First-principles data

CdPb4SSe4 (space group I4/m) by PET-MAD-S 1.6 (machine-learned potential) → lowest zone-center optical phonon frequency (negative if imaginary) -65.99 cm⁻¹
RhPtNiGa (space group F-43m) by PBEsol → lowest zone-center optical phonon frequency (negative if imaginary) 134.5 cm⁻¹
InCuGaF6 (space group P312, #149) by PET-MAD-S 1.6 (machine-learned potential) → lowest zone-center optical phonon frequency (negative if imaginary) 59.80 cm⁻¹
BaPbHgO2I2 (space group Cm, #8) by MACE-MPA-0+D3(BJ) (machine-learned potential) → lowest zone-center optical phonon frequency (negative if imaginary) 42.00 cm⁻¹
VNi3AlGa (space group P4mm) by PET-OMat-S (machine-learned potential) → lowest zone-center optical phonon frequency (negative if imaginary) 111.6 cm⁻¹
Rb2InAsBr6 (space group R-3, #148) by PET-OMat-S (machine-learned potential) → lowest zone-center optical phonon frequency (negative if imaginary) 17.94 cm⁻¹
Fe4Ni5 (space group I4/mmm) by PBEsol → lowest zone-center optical phonon frequency (negative if imaginary) 156.8 cm⁻¹
Fe4Pt3Ni (space group Pmmm, #47) by MACE-MPA-0 (machine-learned potential) → lowest zone-center optical phonon frequency (negative if imaginary) 84.93 cm⁻¹
ScB4N5 (space group Imm2, #44) by PBEsol → lowest zone-center optical phonon frequency (negative if imaginary) -102.8 cm⁻¹, threshold energy for strong absorption (10 per micrometer) 3.526 eV, optical reflectivity at a wavelength of 589 nm 20.24 %, n(589 nm) 2.626, extinction coefficient κ (λ = 589 nm) 0.150, n(193 nm) 2.726
Ba4Ga (space group I4/m) by HSE06 → lowest zone-center optical phonon frequency (negative if imaginary) 40.11 cm⁻¹
ordered YTe0.5S0.5 (space group R3m, #160) by BEEF-vdW → lowest zone-center optical phonon frequency (negative if imaginary) 121.0 cm⁻¹
C6H9FO4 (space group P212121, #19), at a pressure of 4 GPa by PET-MAD-S 1.6+D3(BJ) (machine-learned potential) → lowest zone-center optical phonon frequency (negative if imaginary) 58.70 cm⁻¹
Zr2CoPtCu2In2 (space group P-4m2, #115) by PBEsol → lowest zone-center optical phonon frequency (negative if imaginary) 49.38 cm⁻¹
Sr2Se3 (space group P-1, #2) by LDA → lowest zone-center optical phonon frequency (negative if imaginary) 68.69 cm⁻¹
Ba2Mo2CO5 (space group P4/mmm, #123) by HSE06 → lowest zone-center optical phonon frequency (negative if imaginary) -135.4 cm⁻¹
Y2Mn3CoSi4 (space group P-4m2, #115) by SevenNet-l3i5 (machine-learned potential) → lowest zone-center optical phonon frequency (negative if imaginary) 100.6 cm⁻¹
ScCu3P2 (space group P-3m1) by HSE06 → lowest zone-center optical phonon frequency (negative if imaginary) 65.37 cm⁻¹
zirconium dodecaboride (space group Fm-3m, #225) by PBEsol → lowest zone-center optical phonon frequency (negative if imaginary) 184.4 cm⁻¹
KMnF2Cl2 (space group P4/mmm, #123) by MACE-MPA-0 (machine-learned potential) → lowest zone-center optical phonon frequency (negative if imaginary) 84.13 cm⁻¹
C5P4 (space group R3c) by rev-vdW-DF2 → lowest zone-center optical phonon frequency (negative if imaginary) 35.15 cm⁻¹
NbRuMo4 (space group Cmmm) by SevenNet-0 (machine-learned potential) → lowest zone-center optical phonon frequency (negative if imaginary) 70.43 cm⁻¹
CsGeO6Cl (space group P312, #149) by MACE-MPA-0 (machine-learned potential) → lowest zone-center optical phonon frequency (negative if imaginary) -92.02 cm⁻¹
Ni5CuSb2 (space group R-3m) by PBEsol → lowest zone-center optical phonon frequency (negative if imaginary) 61.04 cm⁻¹
Sr2Pd2TeSeO12 (space group C2, #5) by PBEsol → lowest zone-center optical phonon frequency (negative if imaginary) 62.17 cm⁻¹, average ε_∞ 5.023, long-wavelength index of refraction (isotropic average) 2.241
Ag2C2N2TeSe (space group P3m1) by MACE-MPA-0 (machine-learned potential) → lowest zone-center optical phonon frequency (negative if imaginary) 11.54 cm⁻¹
Sr2Fe3O3S2 (space group Pbam, #55) by PET-OMat-S (machine-learned potential) (remark: doubtful: it relaxed to a cell whose proportions differ from the given one's by over 8%) → lowest zone-center optical phonon frequency (negative if imaginary) 60.75 cm⁻¹
Zn2Pd3Pt3 (space group Pmmm, #47) by SevenNet-0 (machine-learned potential) → lowest zone-center optical phonon frequency (negative if imaginary) 67.54 cm⁻¹
Ti5NbCo6 (space group Immm) by PBEsol → lowest zone-center optical phonon frequency (negative if imaginary) 77.14 cm⁻¹
indium(II) telluride, sheet, lattice fixed to that of InSe by SevenNet-l3i5 (machine-learned potential) → lowest zone-center optical phonon frequency (negative if imaginary) 19.36 cm⁻¹
Nb2Co2Al (space group Immm, #71) by SevenNet-0 (machine-learned potential) → lowest zone-center optical phonon frequency (negative if imaginary) 56.19 cm⁻¹
MgInSnP (space group P4mm, #99) by PBEsol → lowest zone-center optical phonon frequency (negative if imaginary) 32.54 cm⁻¹
Y3GeN (space group Pm-3m) by PET-OMat-S (machine-learned potential) → lowest zone-center optical phonon frequency (negative if imaginary) 79.94 cm⁻¹